Computed values

formula; symmetry; functional; remark; result; expt.
Sc4Co4Ga; C2/m; r2SCAN meta-GGA; -; DOS at EF 0.69 per eV per atom; -
triclinic AuPm3O6; P-1, No. 2; r2SCAN shifted to the HSE06 gap; -; "index of refraction at 589 nm along a principal axis tilted 39° from a 2.01; refractive index (589 nm, 30° from c) 2.21; real part of the refractive index at 589 nm with the electric field 17° off the b axis 2.30"; -
tetragonal PaSmGe2O8; I-4m2, No. 119; r2SCAN meta-GGA; -; "nearest-neighbour bond length d(Ge–O) 1.75 Å; nearest-neighbour bond length d(Pa–O) 2.26 Å; nearest-neighbour bond length d(Sm–O) 2.32 Å"; -
orthorhombic W6VTa5; Immm, No. 71; r2SCAN meta-GGA; -; "real permittivity ε′ at 633 nm -2.5; optical dielectric constant (imaginary part, 633 nm) 17"; -
monoclinic Ga2Y6S3; C2/m, No. 12; r2SCAN meta-GGA; -; worst-axis resistivity scaling figure of merit ρ0 × λ 37.4 ×10⁻¹⁶ Ω m²; -
Sr3Pd7Au2; R-3m; r2SCAN meta-GGA; -; DOS at EF 0.43 per eV per atom; -
tetragonal Cr2PrLaO8; I-4m2, No. 119; r2SCAN+U; 4f levels left out; "energy above the hull (EAH) 2 meV per atom; ρ 4.78 g/cm3; net non-4f magnetic moment 0.00 μB per formula unit"; -
hexagonal MoBr3; P63/mcm, No. 193; r2SCAN+U+rVV10; -; "second-order elastic constant C11 24.0 GPa; second-order elastic constant C12 6.0 GPa; second-order elastic constant C13 4.4 GPa; second-order elastic constant C33 58.8 GPa; second-order elastic constant C44 1.9 GPa"; -
orthorhombic Co7Ti2; Fmmm, No. 69; r2SCAN meta-GGA; metallic, and in good metals electrons carry most of the heat; "B/G 2.29; longitudinal elastic wave velocity (vl) 6.01 km/s; transverse elastic wave velocity vt 3.16 km/s; mean sound velocity vm 3.53 km/s; Debye temperature θD 460 K; minimal lattice thermal conductivity (k_min) 1.3 W/mK"; -
monoclinic KAuN4O12; P21/c, No. 14; r2SCAN meta-GGA; -; bulk elastic modulus 11 GPa; -
orthorhombic BiInTi4; Cmmm, No. 65; r2SCAN meta-GGA; -; "bare conduction-electron plasma energy Ep 2.52 eV; unscreened plasma energy (minimum over polarisation directions) 2.40 eV; ħω of the lowest plasmon 16.56 eV; solar absorptance of an opaque sample 45 %; visible transmittance T_vis at a film thickness of 10 nm 23 %; width of the hyperbolic frequency range 0.00 eV"; -
Rb2Ni(SO4)2·6H2O Tutton salt; -; r2SCAN+U; -; "m*h (∥ [10−1]) 4.5 m₀; mh* at 23° from [101] 7.7 m₀"; -
hexagonal ScH2Br3; P63/mmc, No. 194; r2SCAN+rVV10; -; E_form -1.2 eV atom⁻¹; -
monoclinic C8H22I6N2Pb; P21/c, No. 14; r2SCAN+rVV10; -; "calculated minimum direct band gap 2.48 eV; calculated band gap including spin-orbit coupling 1.76 eV"; -
cubic Ba3SiO5; P-43m, No. 215; r2SCAN shifted to the HSE06 gap; -; "long-wavelength index of refraction 1.79; high-frequency dielectric constant 3.21; optical constant n at 589 nm 1.82; constringence 43; photon energy at which the direct absorption coefficient reaches 1 μm⁻¹ 5.02 eV; calculated onset energy in excess of the band gap Eg 0.60 eV"; -
monoclinic Al3Ag3Ca; P21/m, No. 11; r2SCAN meta-GGA; -; "volume-specific absorption cross-section σ_abs/V of a small sphere in H₂O (400–700 nm) 12 μm²/μm³; volume-specific absorption cross-section σ_abs/V of a small sphere in H₂O (700–1350 nm) 5.2 μm²/μm³"; -
triclinic MgSb2F12; P-1, No. 2; r2SCAN+rVV10; -; "mdh* 16 m₀; effective density of states at the valence band edge at 300 K 1.7e+21 cm^-3; splitting of the top two valence bands 0.01 eV"; -
monoclinic RuAsTe; P21/c, No. 14; r2SCAN meta-GGA; -; "rigidity modulus 92.6 GPa; E 225 GPa; lateral contraction ratio ν 0.21; ρ 8.43 g/cm3; B 130 GPa; AU 0.35"; density = 8.58 g/cm³ (arsenopyrite type, 298 K, X-ray density)
trigonal ZrHf2Li6N6; P-31m, No. 162; r2SCAN meta-GGA; -; "energy above the hull (EAH) 1 meV per atom; atomization energy per atom 5.12 eV atom⁻¹; ρ 6.38 g/cm3; formation energy E_f calculated with spin–orbit coupling (SOC) -1.341 eV atom⁻¹"; -
hexagonal GaIr3Sc2; P63/mmc, No. 194; r2SCAN meta-GGA; -; "per-atom electron population of the occupied Sc(3d) states 1.8; centre of gravity of the occupied Sc 3d states with respect to the Fermi energy -2.30 eV; per-atom electron population of the occupied Ir(5d) states 8.0; centre of gravity of the occupied Ir 5d states with respect to the Fermi energy -2.91 eV; per-atom electron population of the occupied Ga(4s) states 1.2; centre of gravity of the occupied Ga 4s states with respect to the Fermi energy -7.65 eV"; -
orthorhombic IrRh5Mo2; Amm2, No. 38; r2SCAN meta-GGA; -; "average Bader volume per Mo atom 12.4 Å^3; average Bader volume per Rh atom 14.3 Å^3; average Bader volume per Ir atom 16.2 Å^3"; -
orthorhombic Pt5IrZr2; Pbam, No. 55; r2SCAN meta-GGA; -; worst-axis resistivity scaling figure of merit ρ0 × λ 26.8 ×10⁻¹⁶ Ω m²; -
trigonal RuMg2CaH8; P-3m1, No. 164; r2SCAN meta-GGA; -; E_form -0.5 eV atom⁻¹; -
monoclinic Au2AgSr4; Cm, No. 8; r2SCAN meta-GGA; -; "per-atom electron population of the occupied Ag(4d) states 9.9; centre of gravity of the occupied Ag 4d states with respect to the Fermi energy -5.06 eV; per-atom electron population of the occupied Au(5d) states 9.9; centre of gravity of the occupied Au 5d states with respect to the Fermi energy -4.73 eV"; -